First-principles data

Within r2SCAN, the (110) facet of LaW4B4 in P42/n (alternative slab cut) is found to have a surface energy σ of 1.9 J/m².
The (21-31) facet of Ca4Ga6O12(O2) in R3m was studied in r2SCAN, where its surface energy σ equals 1.1 J/m².
The (100) facet of Zr6RuO in P-1 was studied in r2SCAN, where its surface energy σ equals 1.6 J/m².
Within r2SCAN, the (01-12) facet of Hf6N in R-3 is found to have a surface energy σ of 2.2 J/m².
Within r2SCAN+rVV10, the (001) facet of Li2ZnSe2 in Pmm2 is found to have a surface energy σ of 0.5 J/m².
Within r2SCAN+rVV10, the (010) facet of SnWO4 in Pbcn is found to have a surface energy σ of 0.3 J/m².
Within r2SCAN+rVV10, the (01-14) facet of PtSnS4 in P-3m1 is found to have a surface energy σ of 0.6 J/m².
Within r2SCAN, the (201) surface of PtCu2Be9 in P-4m2 is found to have a surface energy σ of 2.4 J/m².
Within r2SCAN, the (001) facet of Mg3Hf5O13 in P-1 is found to have a surface energy σ of 1.2 J/m².
The (221) facet of cubic SrNbO3 was studied in r2SCAN+rVV10, where its surface energy σ equals 1.6 J/m².
Within r2SCAN+rVV10, the (110) facet of RbDy2CuS4 in Cmcm is found to have a surface energy σ of 0.8 J/m².
Within r2SCAN, the (221) facet of Zr5AgIn2 in Cmmm is found to have a surface energy σ of 1.5 J/m².
The (11-21) facet of Y2TeO6 in P321 was studied in r2SCAN, where its surface energy σ equals 1.2 J/m².
Within r2SCAN+rVV10, the (211) facet of Be2AsBr in I-42d is found to have a surface energy σ of 0.7 J/m².
The (120) facet of Ti4Os5Ge in P4/m was studied in r2SCAN, where its surface energy σ equals 2.9 J/m².
The (101) facet of SrAg2V4O12 in P4/nbm was studied in r2SCAN (remark: perhaps lowered by a distortion), where its surface energy σ equals 0.6 J/m².
The (105) surface of Fe4Co in I4/mmm was studied in r2SCAN, where its surface energy σ equals 2.7 J/m².
The (100) surface of KB3SeO7 in P21/c was studied in r2SCAN (remark: perhaps lowered by a distortion), where its surface energy σ equals 0.4 J/m².
Within r2SCAN+rVV10, the (02-21) facet of Pt2MoP7F24 in R3m is found to have a surface energy σ of 0.1 J/m².
Within r2SCAN+rVV10, the (101) facet of Sr3Cl2F4 in P4/nmm is found to have a surface energy σ of 0.7 J/m².
Within r2SCAN+U+rVV10, the (101) facet of triclinic CuV2O6 is found to have a surface energy σ of 0.9 J/m².
Within r2SCAN, the (10-1) surface of Ac4Cu2Te3 in C2/m is found to have a surface energy σ of 0.6 J/m².
The (0001) facet of LiSbTe2 in R-3m was studied in r2SCAN+rVV10 (remark: may be polar), where its surface energy σ equals 0.6 J/m².
Within r2SCAN, the (21-31) facet of FeRuP in P-62m is found to have a surface energy σ of 1.8 J/m².
Within r2SCAN, the (201) facet of KHf2S4 in P21/m is found to have a surface energy σ of 0.4 J/m².
Within r2SCAN, the (20-1) surface of ZrPt5Al in C2/m is found to have a surface energy σ of 2.1 J/m².
The (103) facet of Sc3Ag2Zn2 in Immm was studied in r2SCAN, where its surface energy σ equals 1.2 J/m².
The (13-1) facet of Ni2Pd3 in C2/c was studied in r2SCAN, where its surface energy σ equals 1.7 J/m².
The (0001) surface of GeW18S35 in P3m1 was studied in r2SCAN+rVV10, where its surface energy σ equals 0.2 J/m².
Within r2SCAN, the (021) facet of Ho3Pt in Pnma is found to have a surface energy σ of 1.2 J/m².
The (210) surface of AgScHfSe2S2 in P4122 was studied in r2SCAN, where its surface energy σ equals 0.7 J/m².
Within r2SCAN+rVV10, the (110) facet of Sr3PbSe4 in Pm-3m is found to have a surface energy σ of 0.7 J/m².